Al3 Co2 Pd1 [P4/mmm, No. 123], (110) surface plane, 4.0 Å thick film | PBEsol+DMFT | largest long-lived d-shell local moment in the paramagnetic state 0.676 μ_B | largest instantaneous d-electron local moment 1.469 μ_B | quasiparticle mass enhancement 2.187
Mo1 Re1 Se5 Te1 V1 [Cm, No. 8] | rev-vdW-DF2 | electron effective mass m* 1.14 mₑ
Mo1 S2 Te2 W1 [R3m, No. 160] | rVV10 | theoretical energy gap between occupied and unoccupied states 0.114 eV
Cu5Si10Ge2P13 [Cm], far pair | r2SCAN+D3(BJ)-ATM | energy change ΔE on forming the pair from isolated defects -0.336 eV
Cu1 Ni1 Te1, slab cut parallel to the (001) plane, approximately 12 Å thick, indexed in the ordered unit cell, with Fe on the outermost Cu sites | DFT-HSE06 (remark: doubtful) | WF 4.1 eV
Ga1 Hf1 V1, slab cut parallel to the (100) plane, roughly 9 angstroms thick, using the ordered phase's crystallographic axes | HSE12s | WF 3.9 eV
Nb1 S2 [P4$_2$/mnm, No. 136] | DFT-HSE06 | average volume per atom 20 Å³/atom
Ni5 Ti3 [P4/mmm, No. 123], (110) surface plane, 4.3 Å thick film | DFT-r2SCAN | mean nearest-neighbour distance 2.345 Å | slab thickness d between the centres of the outermost atoms 2.250 Å | smallest interatomic separation 2.306 Å
Mo1 Pt1 Ti3 [Cmcm, No. 63], (001) surface plane, 6.6 Å thick film | DFT-HSE06 | electronic DOS in a window of about ±0.2 eV centered on the Fermi energy 0.587 states/eV per atom
Al4 Ge2 La2 Ni1 [I4/mmm, No. 139], (101) surface plane, 8.3 Å thick film | DFT-r2SCAN | electronic DOS in a window of about ±0.2 eV centered on the Fermi energy 0.433 states/eV per atom
Al2 C1 Mn2 Y1 [P4/mmm, No. 123], Va$_{Mn}^{×}$, 24-atom host supercell | DFT-PBEsol (remark: doubtful) | electronic DOS in a window of about ±0.4 eV centered on the Fermi energy 0.615 states/eV per atom | spin polarisation near the Fermi level -10.83 % | net μ$_{spin}$ per cell 3.885 μ_B | highest spin magnetic moment among all atomic sites 1.772 μ_B
Ag1 Cu1 In4 [Cccm, No. 66], Cu$_{i}^{×}$, 36-atom host supercell | DFT-HSE06 | electronic DOS in a window of about ±0.4 eV centered on the Fermi energy 0.299 states/eV per atom